Formula; Case; Functional; Remark; Quadrupole coupling C_Q of ¹¹⁵In [MHz]; Field-gradient asymmetry η
InGaZnO₄ (amorphous); "In atom (with a share of the trapped electrons; neighbours O at 2.10, 2.30 and 2.34 Å; nearest metal In at 2.82 Å; 2.56 Å from the defect) at interstitial H (charge -1; as a hydroxyl; nearest metals In at 2.5 Å, In at 2.5 Å, In at 2.6 Å, Zn at 2.9 Å and Ga at 3.1 Å)"; HSE06 on r²SCAN geometries; "such values missed their lab check, which had only other elements; a learned potential made the glass; metals trap two of the electrons, and in HSE06 such forms are almost never as stable as charge +1; includes a lasting rearrangement of the glass"; -424; 0.15